With r²SCAN, we obtain for LiSi2B in P42/nmc (600 K) a lattice thermal conductivity (a) of 6.5 W/(m K), a lattice thermal conductivity (b) of 6.5 W/(m K) and a lattice thermal conductivity (c) of 6.5 W/(m K). Calculations on Ca6CoN5 in P63/mcm (600 K) with r²SCAN yield a lattice thermal conductivity (a) of 2.5 W/(m K), a lattice thermal conductivity (b) of 2.5 W/(m K) and a lattice thermal conductivity (c) of 2.7 W/(m K). Calculations on Zn2GeS4 in I-42m (600 K) with r²SCAN yield a lattice thermal conductivity (a) of 4.6 W/(m K), a lattice thermal conductivity (b) of 4.6 W/(m K) and a lattice thermal conductivity (c) of 7.5 W/(m K). With r2SCAN+U, we obtain for AlCrSbO6 in P42nm (300 K) a lattice thermal conductivity (a) of 18 W/(m K), a lattice thermal conductivity (b) of 18 W/(m K) and a lattice thermal conductivity (c) of 18 W/(m K). With r2SCAN+rVV10, we obtain for Ba2ZnBi2 in Ibam (300 K) a lattice thermal conductivity of 1.3 W/(m K), an isotopically pure lattice thermal conductivity of 1.3 W/(m K), a lattice thermal conductivity in 100 nm grains of 0.99 W/(m K), a lattice thermal diffusivity of 1.2 mm²/s, an isochoric heat capacity of 1.10 MJ/(m³ K) and a heat capacity weighted anharmonic linewidth percent of frequency of 1.9. With r2SCAN+U, we obtain for CoSc2IrO8 in Cmmm (600 K) a lattice thermal conductivity (a) of 4.9 W/(m K), a lattice thermal conductivity (b) of 4.1 W/(m K) and a lattice thermal conductivity (c) of 4.5 W/(m K). With r²SCAN, we obtain for La2Pd2O5 in P42/m (at 600 K) a lattice thermal conductivity (a) of 3.6 W/(m K), a lattice thermal conductivity (b) of 3.6 W/(m K) and a lattice thermal conductivity (c) of 5.2 W/(m K). With r2SCAN+rVV10, we obtain for InAlSb2 in R3m (at 300 K) a lattice thermal conductivity of 17 W/(m K), an isotopically pure lattice thermal conductivity of 17 W/(m K), a lattice thermal conductivity in 100 nm grains of 7.1 W/(m K), a lattice thermal diffusivity of 13 mm²/s, an isochoric heat capacity of 1.23 MJ/(m³ K) and a heat capacity weighted anharmonic linewidth percent of frequency of 0.51. Calculations on chalcopyrite Ga0.5Al0.5N (600 K) with r²SCAN yield a lattice thermal conductivity of 40 W/(m K), an isotopically pure lattice thermal conductivity of 40 W/(m K), a lattice thermal conductivity in 100 nm grains of 18 W/(m K), a lattice thermal diffusivity of 12 mm²/s, an isochoric heat capacity of 3.36 MJ/(m³ K) and a heat capacity weighted anharmonic linewidth percent of frequency of 0.76. With r²SCAN, we obtain for LuWO4Cl in P-1 (600 K) a lattice thermal conductivity of 1.5 W/(m K), an isotopically pure lattice thermal conductivity of 1.5 W/(m K), a lattice thermal conductivity in 100 nm grains of 1.3 W/(m K), a lattice thermal diffusivity of 0.65 mm²/s, an isochoric heat capacity of 2.27 MJ/(m³ K) and a heat capacity weighted anharmonic linewidth percent of frequency of 5.9. Calculations on FeAl2Se3S in P1 (300 K) with r²SCAN yield a lattice thermal conductivity (a) of 6.4 W/(m K), a lattice thermal conductivity (b) of 6.7 W/(m K) and a lattice thermal conductivity (c) of 7.6 W/(m K). Calculations on pyrophanite (manganese titanate) (600 K) with r2SCAN+U yield a lattice thermal conductivity of 4.2 W/(m K), an isotopically pure lattice thermal conductivity of 4.2 W/(m K), a lattice thermal conductivity in 100 nm grains of 3.3 W/(m K), a lattice thermal diffusivity of 1.2 mm²/s, an isochoric heat capacity of 3.53 MJ/(m³ K) and a heat capacity weighted anharmonic linewidth percent of frequency of 5.6.